Computed values

With LDA, we obtain for orthorhombic Ge2 Si2 Ti1 Zr1 [F222, No. 22] an atomic volume of 16 Å³/atom. Calculations on a (100)-oriented monoclinic In1 N5 Sc2 Y2 surface [C2/m, No. 12] (film thickness 14.4 Å) with HSE06 yield an electron affinity of 2.9 eV. With r2SCAN, we obtain for a neutral vacancy on the O sublattice (site 2 of 4) in monoclinic La1 O7 Sc1 Si2 [C2, No. 5] (33 atoms per supercell, pure elements as reference) a ΔE_f of 6.4 eV. Calculations on a (0001)-oriented trigonal Au3 Mg2 surface [P-3m1, No. 164] (film thickness 16.8 Å) with r2SCAN yield an E_vac − E_F of 3.4 eV. With LDA, we obtain for a (010)-oriented orthorhombic Co1 Ni1 Si2 surface [Pmn2₁, No. 31] (film thickness 10.3 Å) an average nearest-neighbour interatomic distance of 2.241 Å, a slab thickness between the outermost nuclei of 9.374 Å and a shortest interatomic distance of 2.235 Å. With PBE, we obtain for cubic Se3 Sn4 Te1 [Pm-3m, No. 221] (remark: doubtful: the cell and its end members may not have kept one structure) an energy relative to the composition-weighted average of SnTe and SnSe in their Fm-3m forms of 23.69 meV/atom. Calculations on antifluorite Mg2Sn [Fm-3m] with PBEsol (remark: doubtful) yield a density of states within about 0.2 eV of the Fermi energy of 0.080 states/eV per atom. Calculations on InAl5PAs5 [Cm] with PBEsol yield a theoretical widest DOS gap near the Fermi level E_F of 1.126 eV and a theoretical occupied-unoccupied gap of 1.126 eV. With MACE-MPA-0 (machine-learned potential), we obtain for monoclinic Nb1 O10 Ta3 [Pm, No. 6] (remark: doubtful) an energy relative to the composition-weighted average of Ta₂O₅ and Nb₂O₅ in their Pmmn forms of 3.574 meV/atom. Calculations on monoclinic Co2 Ge1 S2 Se1 [P2₁, No. 4] with MACE-MPA-0 (machine-learned potential) yield an atomic volume of 15 Å³/atom. Calculations on a neutral P-on-As antisite defect (site 2 of 3) in rhombohedral Al3 As3 In2 P2 [R3m, No. 160] (30-atom supercell) with HSE06@PBE yield a theoretical widest DOS gap near the Fermi level E_F of 1.640 eV and a theoretical occupied-unoccupied gap of 1.640 eV. Calculations on hexagonal C2 In1 V1 [P6₃mc, No. 186] with PET-OMat-S (machine-learned potential) yield a bulk elastic modulus of 132 GPa. With HSE06, we obtain for a sheet of SnSb2Se2Te2 [R3m] (1 layer) (remark: doubtful) an ionisation energy of 4.9 eV. Calculations on a Ga atom occupying a Sn lattice site in trigonal Au1 Pt1 Sn2 [P-3m1, No. 164] (site fraction 1/18) with PBE yield a lattice constant a of 4.268 Å, a c-axis lattice parameter of 5.583 Å, an average bond length at the dopant site (6 nearest neighbors) of 2.737 Å and a change in cell volume per atom of -0.961 %. With PBE, we obtain for a neutral vacancy on the Ti sublattice (5-fold site) in titanium dioxide-B (36-atom supercell) (remark: doubtful) a net spin magnetisation per cell of 2 μB. With optB88-vdW, we obtain for a Sb atom occupying a S lattice site (site 1 of 3) in trigonal S3 Se1 Sn1 Ti1 [P3m1, No. 156] (doped at 1 in 12, biaxially strained by +1.6% in the (0001) plane) (remark: doubtful) a net spin magnetisation per cell of 0.084 μB and a maximum local spin moment of 0.030 μB.